Calculated properties

Nb₅TaAs₂P₄ (P1, No. 1) by HSE (remark: doubtful: it includes the strain energy of another functional's geometry) → energy of mixing from Nb3AsP2 and Ta3AsP2 in the Fdd2 structure -1.399 meV/atom